Task: estimate the LC-ωPBE-D3(BJ)/SMD//B3LYP-D4 result for the aqueous cleavage of the Si-O bond of Si(C3H7)(OH)2-OSiH3 (a cluster model of a low-k film or a silane's monolayer) by acid hydrolysis with H3O⁺ (associative attack at 1 molar etchant, with 3 more water molecules included explicitly) (remark: this method missed its lab check; in ωB97M-V/SMD it lies below a neighboring minimum, so is no barrier from that side; probably too high, as the hydronium must stay beside the bond).
Answer: Gibbs energy of the first transition state relative to the separated reactants (Si-O forms and 2 H transfers, 25 °C) 89.8 kJ/mol

Q: What does HSE06-D3(BJ) on r2SCAN+rVV10 geometries give for a bilayer of H-MoSTe (S-Mo-Te from the bottom) on WSe2 in AbA AcA stacking (sites lettered from the bottom, anions in capitals, strained to a common lattice) (remark: not checked against measurements; sensitive to the layer spacing, which this method didn't relax)?
A: The energy relative to AbA BaB stacking is 130.40 meV per unit cell.

Q: What does r2SCAN+rVV10//rev-vdW-DF2 give for the reaction AlH(N(CH3)3)* → AlH* + N(CH3)3* on Al-terminated γ-TiAl(110) (remark: this method puts whole depositions too far uphill; the slab's lower magnetic state isn't used)?
A: The reaction energy (each species adsorbed separately) is -0.20 eV.

Task: estimate the RPBE ΔSCF on r2SCAN+rVV10 geometries result for a surface Ni atom (bonded to 6 Al and 4 Ni, and to O of the adsorbate; 0.2 Å below the adsorbate-free surface's top heavy atom) beside reacted Cr(CO)6 (split into C5CrO5 (on Al and Ni) and CO (on Ni)) on clean (110) surface of NiAl (adsorbed at an areal density of 1.08/nm²) (remark: its lab check passed, but had no case like this; other products may be lower).
Answer: core-level Ni 2p3/2 binding energy (from the Fermi level, calibrated to one measured line) 852.34 eV and core-level Ni 2p3/2 binding-energy shift (relative to the substrate's own line) -0.53 eV

Task: estimate the r2SCAN result for CaF2 (space group Fm-3m) (fluorite-type structure, in shear on (111) along [11-2], other stresses relaxed).
Answer: strain energy (at 1.4% shear strain) 0.4 meV/atom, strain energy (at 3.5% shear strain) 2.6 meV/atom, strain energy (at 7% shear strain) 10.1 meV/atom, strain energy (at 10.5% shear strain) 22.6 meV/atom and strain energy (at 14% shear strain) 39.7 meV/atom

Task: estimate the detailed balance with unit sticking on optB88-vdW//rev-vdW-DF2 result for Al(CH3CH(CH2)CH3)2(CH3CH(CH3)O) adsorbed on Al-terminated Al3Ti(110) (remark: the same calculation in rev-vdW-DF2 missed its lab check on binding energies; some starts fell apart, so it may be short-lived).
Answer: log10 of the desorption rate constant in s⁻¹ (200 °C) -3.0, log10 of the desorption rate constant in s⁻¹ (300 °C) 0.8 and log10 of the desorption rate constant in s⁻¹ (400 °C) 3.4

Q: What does PBEsol ΔSCF on r2SCAN+rVV10 geometries give for a surface Ru atom (bonded to 9 Ru, and to N of the adsorbate; 1.1 Å below the adsorbate-free surface's top heavy atom) beside intact adsorbed pyridine on Ru(0001)-p(2×2)-O (θ = 1/4, hcp sites) (adsorbed at an areal density of 0.99/nm²) (remark: its lab check passed, but had no case like this)?
A: The core-level Ru 3d5/2 binding energy (from the Fermi level, calibrated to one measured line) is 279.74 eV and the core-level Ru 3d5/2 binding-energy shift (relative to the substrate's own line) is -0.26 eV.

Task: estimate the r2SCAN with semicore states result for an O atom (bonded to 2 In and 1 Zn at 2.05 to 2.12 Å) in amorphous 4:1:1 indium-gallium-zinc oxide (pristine, quenched model 4) (remark: such values missed their lab check; a learned potential made the glass).
Answer: quadrupole coupling C_Q of ¹⁷O 4.51 MHz

Task: estimate the ωB97X-D3(BJ) result for the ligand-exchange pathway from VOCl₃ + Zn(C₂H₅)₂ to VO(C₂H₅)Cl₂ + Zn(C₂H₅)Cl in the gas phase.
Answer: V-Cl distance (reacting bond in the first reactant) 2.12 Å, V-Cl Mayer bond order (reacting bond in the first reactant) 1.12, Hirshfeld charge on the V in the first reactant 0.45 e, Zn-C distance (reacting bond in the second reactant) 1.96 Å, Zn-C Mayer bond order (reacting bond in the second reactant) 0.97 and Hirshfeld charge on the Zn in the second reactant 0.48 e

Task: estimate the RPBE ΔSCF on r2SCAN+rVV10 geometries result for a C atom (bonded to H, 2 C and Co; one of 5 alike) of intact adsorbed CoCp(CO)2 on O-covered Mo(110) (0.50 ML, threefold sites, 2×1) (adsorbed at an areal density of 0.89/nm²) (remark: not checked against measurements).
Answer: core-level C 1s binding-energy shift (relative to C bonded to H, 2 C and Co in gaseous CoCp(CO)2, after adding the adsorbate-free surface's work function) -1.42 eV

Task: estimate the transition-state theory on r2SCAN+rVV10 with PBEsol's prefactor result for a single W atom adsorbed at an A-type, square-microfaceted step of Pt(111) (remark: this method missed its lab check on barriers; the adatom is metastable, as it's lower once it enters or rearranges the surface; the slab's magnetism may be an artefact; the prefactor is assumed, and may be tenfold off; only a scale, as the barrier is under 3 kT).
Answer: rate per path of descending the step by exchange (25 °C) 2.1e+12 s⁻¹, rate per path of descending the step by exchange (100 °C) 2.4e+12 s⁻¹, rate per path of descending the step by exchange (250 °C) 2.8e+12 s⁻¹ and rate per path of descending the step by exchange (400 °C) 3.1e+12 s⁻¹

Task: estimate the HSE06 ΔSCF on r2SCAN+rVV10 geometries result for an O atom (in a molecule with no bond to the surface; bonded to H and C; accepting an H bond from O, donating an H bond to O) of intact adsorbed BuOH on amorphous SiO2 with 4.1 OH per nm² (coverage 0.69 per nm²) (remark: not checked against measurements; one small patch, and a learned potential made the glass; the surface is metastable, as it has a lower form).
Answer: core-level O 1s binding-energy shift (relative to O bonded to H and C in gaseous BuOH) -0.19 eV

Q: What does optB88-vdW//r2SCAN+rVV10 give for MoO2Cl2 adsorbed on a full inhibitor layer of 1,3-dimethylimidazol-2-ylidene (bound by IMe → C5H7N2* + ½ H2; 3.4 per nm²), less one molecule per cell, on bare TiN(100) (1.78 nm² cell) (remark: not checked against measurements; its electronic state is in doubt)?
A: The molecular adsorption energy (negative if bound) is -4.36 eV.

Q: What does r2SCAN+rVV10 give for Pca2₁ HfO₂ with Si on 3.12% and Ti on 3.12% of the cation sites (zero pressure, one Hf₃₀SiTiO₆₄ SQS)?
A: The mean Born effective charge of Si is 4.34 e, the mean Born effective charge of Hf is 5.21 e, the mean Born effective charge of Ti is 5.30 e and the mean Born effective charge of O is -2.59 e.

Q: What does r2SCAN on r2SCAN+rVV10 geometries give for a C atom (in C7H9Ru; bonded to 3 C and Ru) of the adsorbed product of the step O-H* + Ru(EtCp)(dmpd) → O-Ru(EtCp)* + Hdmpd (dmpd = 2,4-dimethylpentadienyl) on (-111)-oriented monoclinic HfO₂ after surface hydroxylation (2.3 × 10¹⁴ terminal and 2.3 × 10¹⁴ bridging OH groups/cm²) (adsorbed at an areal density of 0.76/nm²) (remark: the product may have lower forms)?
A: The Bader charge of C (ground state) is -0.06 e, the Bader charge of C (with the core hole, counting its charge) is -1.15 e and the adsorbate's gain of Bader electrons with the core hole (which overstates the charge transfer) is 0.28.

Q: What does ωB97M-V//ωB97X-D3(BJ) give for the breakup of the free SnF₂(NH₂)₂⁻ ion into separated SnF₂(NH₂) and NH₂⁻ fragments (remark: not checked against measurements)?
A: The dissociation energy at 0 K is 3.58 eV.

Q: What does r2SCAN-D4/SMD//B3LYP-D4 give for the aqueous cleavage of the Si-N bond of SiF3-N(SiH3)2 (a cluster model of silicon nitride) by HO2⁻ (keeping its O-O bond) (associative attack at 1 molar etchant, with 3 more water molecules included explicitly) (remark: this method missed its lab check; ωB97M-V's Si-N barriers are far below those from measured etch rates)?
A: The Gibbs energy barrier at 25 °C (largest rise from the reactants or any minimum reached first, even off the path) is 61.5 kJ/mol and the log10 of the Eyring rate per bond in s⁻¹ (25 °C, 1 mol/L of etchant) is 2.0.

Q: What does LDA give for iron-doped ZrO₂, monoclinic P21/c polymorph, 6.25% cation-site substitution, 1.56% of O sites vacant as compensation (zero pressure, one Zr₃₀Fe₂O₆₃ SQS) (remark: not checked against measurements)?
A: The shortest edge of the pseudocubic cell is 5.086 Å, the middle edge of the pseudocubic cell is 5.153 Å and the longest edge of the pseudocubic cell is 5.244 Å.

Task: estimate the r2SCAN with HSE06 band edges result for a substitutional Pd atom (Pd_C) in diamond (carbon) (at the chemical-potential limit giving the lowest formation energy, Δμ(Pd) = 0 eV, Δμ(C) = 0.12 eV (elemental references)) (remark: not converged with the cell's size; not checked against measurements).
Answer: formation energy with Fermi level at valence band top (charge +1) 9.80 eV, formation energy with Fermi level at valence band top (charge 0) 12.27 eV, formation energy with Fermi level at valence band top (charge -1) 15.76 eV, formation energy with Fermi level at valence band top (charge -2) 20.99 eV and formation energy with Fermi level in mid gap 12.27 eV

Task: estimate the transition-state theory on r2SCAN+rVV10 result for one He atom in 7 at.% F-doped silica glass (SiOF) modeled as Si₃₆F₈O₆₈ (bottleneck in one glass cell, ring composition 9 Si + 9 O, center-to-nearest-atom distance 1.73 Å in the unperturbed host, shortest contact r(He···F) = 2.23 Å) (remark: not checked against measurements; the glass is a bond-switching model; uncertain by an order of magnitude or more; a real film may be far more permeable).
Answer: log10 of the permeability in mol/(m s Pa) (that cell's, dilute gas, 25 °C) -18.0, log10 of the permeability in mol/(m s Pa) (that cell's, dilute gas, 200 °C) -16.2, log10 of the permeability in mol/(m s Pa) (that cell's, dilute gas, 400 °C) -15.3 and log10 of the permeability in mol/(m s Pa) (that cell's, dilute gas, 900 °C) -14.3

Q: What does ωB97X-D3(BJ) give for gaseous ReI4 (name: rhenium tetraiodide)?
A: The Re-I distance (center to ligand) is 2.531 Å, the smallest I-Re-I angle is 96 degrees and the largest I-Re-I angle is 117 degrees.

Q: What does r2SCAN-D4//ωB97X-D3(BJ) give for the ligand-exchange pathway from TiI₄ + SiH₂Cl₂ to TiHI₃ + SiHCl₂I in the gas phase (remark: not checked against measurements)?
A: The reaction enthalpy at 298 K is 104.7 kJ/mol.

Task: estimate the r2SCAN+rVV10 result for the reaction SbH3(g) → SbH2* + H* (dissociative adsorption; SbH2 goes to the Ge atom and H to the Si atom) at the two atoms of one dimer (bare Si and bare Ge) on otherwise H-saturated Si(001)(2×1) (A = 2.36 nm² per surface cell).
Answer: zero-point correction to the activation barrier (from the adsorbed state) -0.03 eV, zero-point correction to the transition-state energy (relative to the separated reactants) 0.03 eV, zero-point correction to the adsorption energy before reaction 0.06 eV and zero-point correction to the reaction energy (from the separated reactants to the product) 0.08 eV

Task: estimate the LC-ωPBE-D3(BJ)/SMD//B3LYP-D4 with no outer waters result for the aqueous conversion of [CrO2Cl2(H2O)2] (distorted octahedral, singlet) to [CrO2Cl2] (tetrahedral, singlet) (liquid water as the balancing species) (remark: not checked against measurements).
Answer: standard Gibbs energy change at 25 °C -21.3 kJ/mol

Q: What does B2GP-PLYP-D3(BJ)//ωB97X-D3(BJ) give for the gas-phase dissociative ionization e⁻ + TaF5(OMe2) → TaF5⁺ + Me2O + 2 e⁻ (remark: not checked against measurements)?
A: The thermochemical threshold energy at 0 K is 14.57 eV.

Q: What does rev-vdW-DF2 give for breakdown of CH₂CO already adsorbed on iridium (211) into CH₂* and CO* (remark: this method missed its lab check; the saddle is mainly another motion than the bond's breaking)?
A: The activation barrier from the adsorbed reactant is 0.03 eV and the energy of the transition state relative to the gas-phase reactant is -2.18 eV.

Task: estimate the HSE06 on r2SCAN+rVV10 geometries result for a 5-layer stack of WS2 in AbA CaC AbA BcB CbC stacking (bottom-up stacking notation, uppercase anions) (remark: not checked against measurements).
Answer: mean electrostatic potential at layer 2's atoms minus layer 1's (from the bottom) 54.3 mV, mean electrostatic potential at layer 3's atoms minus layer 2's (from the bottom) -49.0 mV, mean electrostatic potential at layer 4's atoms minus layer 3's (from the bottom) -49.8 mV and mean electrostatic potential at layer 5's atoms minus layer 4's (from the bottom) -6.8 mV

Q: What does r2SCAN give for an H atom (neighbours Zn at 1.78 Å (which has 4 O), In at 2.18 Å (4 O); nearest O at 2.37 and 2.42 Å) with the most spin in its sphere at an O vacancy holding two H (charge +1; as two H on metals; the missing O was bonded to 3 In and 1 Zn; nearest metals In at 2.0 Å, Zn at 2.1 Å, In at 2.3 Å, In at 2.5 Å and Zn at 3.6 Å) in amorphous In-Ga-Zn oxide (In:Ga:Zn = 2:1:2) (remark: a learned potential made the glass; the structure isn't a minimum in HSE06; this form is never the stable one in HSE06)?
A: The net s spin on the atom (in its PAW sphere) is 0.196 electrons.

Q: What does HSE06+rVV10 on r2SCAN+rVV10 geometries give for one V atom on free-standing pristine hexagonal bilayer SiO2 (remark: not checked against measurements)?
A: The barrier to pass through the sheet from where it lands is 0.48 eV.

Task: estimate the HSE06 on r2SCAN geometries result for an O atom (bonded to 4 Ga; 3.57 Å from the defect) at an O vacancy (charge +2; the missing O was bonded to 2 Ga and 2 Zn; nearest metals Ga at 2.2 Å, Ga at 2.4 Å, Zn at 2.5 Å, Zn at 2.7 Å and Ga at 3.0 Å) in a-Ga-Zn-O (cation ratio Ga:Zn = 5:1) (remark: such values missed their lab check; a learned potential made the glass; includes a lasting rearrangement of the glass; the sign means little, as η is near 1).
Answer: quadrupole coupling C_Q of ¹⁷O 2.38 MHz

Q: What does r2SCAN + Kubo-Greenwood on PBEsol geometries give for Al randomly substituted for Re in Al₆Re (space group Cmcm) (6.1 defects per 100 lattice sites, i.e. 43% of the Re sublattice, static lattice, directionally averaged) (remark: not checked against measurements; the perfect host distorts too)?
A: The residual resistivity is 83.1 μΩ cm and the residual resistivity per defect concentration is 14 μΩ cm per % of sites.

Q: What does rev-vdW-DF2 give for the band of the symmetric Si-H stretch of SiH3 bonded to Ge (one mode per cell) at the reacting site before the step SiH3* → SiH* + H2(g) (at two bonded surface atoms (Ge-SiH3 and Ge-H)) on otherwise H-covered Si(110) (1.3 nm² cell)?
A: The harmonic wavenumber is 2123 cm-1.